When HfCl4 adsorbed on fluorinated anatase TiO2(001), with 4.7 terminal F per nm² (associative (non-dissociative) adsorption at 0.78 nm⁻²) is calculated with r2SCAN+rVV10 (remark: the real surface's reconstruction is left out), the deformation energy of the substrate is 3.88 eV, the deformation energy of the adsorbate is 5.27 eV, the interaction energy (E_int) of the distorted fragments, adsorbate and surface is -11.30 eV, the nonlocal dispersion component of E_ads is -0.87 eV, the adsorption ΔZPE is 0.05 eV and the highest harmonic vibrational frequency of the adsorbate is 356 cm⁻¹.

When the gas-phase reaction MoOF4 + Si(OH)(CH3)(OSiH3)2 → Mo(OSi(CH3)(OSiH3)2)(OH)F4 (second reactant: a molecular model of a silanol beside a methyl; surface modeled: a low-k organosilicate) is calculated with transition-state theory with Eckart tunneling on PW6B95-D3(BJ)//ωB97X-D3(BJ) (remark: not checked against measurements), the log10 of the bimolecular rate constant in cm³/(molecule·s) at 100 °C (high-pressure limit) is -26.8, the log10 of the bimolecular rate constant in cm³/(molecule·s) at 200 °C (high-pressure limit) is -24.7, the log10 of the bimolecular rate constant in cm³/(molecule·s) at 300 °C (high-pressure limit) is -23.3 and the log10 of the bimolecular rate constant in cm³/(molecule·s) at 400 °C (high-pressure limit) is -22.3.

We ran transition-state theory on ωB97M-V//r2SCAN+rVV10 on the reaction O-H* + MoO2Cl2 → O-MoO2Cl* + HCl at a full inhibitor layer of (dimethylamino)trimethylsilane (bound by SiMe3(NMe2) + H* → SiC3H9* + C2H7N; 2.7 per nm²), less one molecule per cell, on amorphous Al2O3 surface bearing 7.2 OH groups per nm² (A = 1.11 nm², P = 10 Pa) (remark: not checked against measurements; one patch of a glass that a learned potential made; the slab has a lower form; with estimated vibrations) and found that its log₁₀ of the net reaction rate per surface site (s⁻¹) at 250 °C, side reactions ignored is 4.2, its log₁₀ of the net reaction rate per surface site (s⁻¹) at 400 °C, side reactions ignored is 4.0 and its log₁₀ of the net reaction rate per surface site (s⁻¹) at 550 °C, side reactions ignored is 3.6.

We ran a collision-limit estimate on PBE0-D3(BJ) on the gas-phase reaction InPhCl2 → InCl2 + Ph (remark: not checked against measurements) and found that its log10 of an upper bound on the high-pressure rate constant in s⁻¹ at 200 °C is -12.4, its log10 of an upper bound on the high-pressure rate constant in s⁻¹ at 300 °C is -6.9 and its log10 of an upper bound on the high-pressure rate constant in s⁻¹ at 400 °C is -2.9.

When an O atom (bonded to 3 In and 1 Zn; 3.40 Å from the defect) at interstitial H (charge -1; as H on metal; nearest metals In at 1.8 Å, Zn at 2.0 Å, Zn at 2.5 Å, Ga at 3.2 Å and Zn at 3.2 Å) in amorphous InGaZnO4 quenched at 270 K/ps is calculated with LAK on r2SCAN geometries (remark: such values missed their lab check; a learned potential made the glass; usually not the lowest form at this charge; includes a lasting rearrangement of the glass), the C_Q (e²qQ/h) of ¹⁷O is 2.61 MHz.

When C on N's site next to C on N's site in β-Si3N4 (space group P63/m) (charge -1, spin 1/2, on the N site with 3 Si at a mean 1.73 Å and the N site with 3 Si at a mean 1.73 Å, about C3h symmetry) is calculated with DD-PBE0 on HSE06 geometries (remark: this charge is never the stable one), the spin population summed over all C atoms is 0.82 electrons, the spin population summed over all N atoms is 0.10 electrons and the spin population summed over all Si atoms is 0.08 electrons.

We ran r2SCAN+rVV10 on the band of the rock of CH3 bonded to C (mixed with the skeletal bend at N bonded to two C and Hf; skeletal bend at Hf bonded to Ge and three N; the 4th highest in wavenumber of 4 such; 2 modes per cell) at the reacting site after the step Ge-H* + Hf(NEtMe)4 → Ge-Hf(NEtMe)3* + HNEtMe on Ge(100)-(2×1), with one H on each dimer atom (1.3 nm² cell) (remark: the product may have lower forms) and found that its band composition (share of the assigned motion) is 39 %.

We ran r2SCAN+rVV10 on one Ag atom on free-standing monolayer 1H-MoS2 with a vacancy of one Mo and three of its S neighbours (cut from the upper face) (where it lands from above) (remark: this method missed its lab check) and found that its signed height from the midplane of the layer, positive above is 1.58 Å.

We ran rev-vdW-DF2 on *N2H4 → *NH2NH + *H on Mo(110) predosed with fluorine to 10.7 atoms nm⁻² (1.12 nm² surface supercell) (remark: the layer has a lower arrangement that the search missed; the layer rearranges into a higher form than its reference, and a lower one may exist) and found that its N-H bond length in the transition state (breaking bond) is 1.32 Å, its ν‡ (magnitude of the imaginary frequency, fixed slab) is 1224 cm⁻¹, its net atomic Bader charges summed over the adsorbate in the transition state is -0.14 e and its zero-point energy contribution to the forward activation barrier is -0.20 eV.

We ran r2SCAN on HSE06 geometries on Ru_Hf in baddeleyite-type hafnium oxide (q = -1, S = 1/2, approximately C1 symmetry) and found that its spin population summed over all Hf atoms is 0.01 electrons, its spin population summed over all O atoms is 0.14 electrons and its spin population summed over all Ru atoms is 0.84 electrons.

When interstitial Ni in YAl3N4 (space group Cm) (an ordered alloy) is calculated with DD-RSH-CAM (remark: a lower state may be missing; less sure for a partly filled d or f shell; this method missed its lab check), the (+1/+2) CTL above the VBM is 2.45 eV, the (+1/+2) CTL below the CBM is 1.82 eV, the (0/+1) CTL above the VBM is 3.71 eV and the (0/+1) CTL below the CBM is 0.56 eV.

We ran DFT-r2SCAN on Sb solute atom at an Ru lattice site, coherent TB on (10-12), in ruthenium (space group P63/mmc, #194) and found that its Bader charge of Sb at the tighter fault-plane site is 0.45 e, its first-neighbour distance of Sb at the tighter site in the fault plane is 2.593 Å, its QTAIM charge of Sb at a site remote from the fault is 0.42 e, its Sb nearest-neighbour distance far from the fault plane is 2.707 Å and its relaxation volume at a bulk-like site far from the fault plane is 5.8 Å³.